DFT results

ordered Sn0.5Si0.5O2 (Cmmm), +0.5% uniaxial strain along [001] by PET-OMat-S (machine-learned potential) → volume per atom 10 Å³/atom
CdHgAsCl (P3m1) by DFT-PBE → volume per atom 32 Å³/atom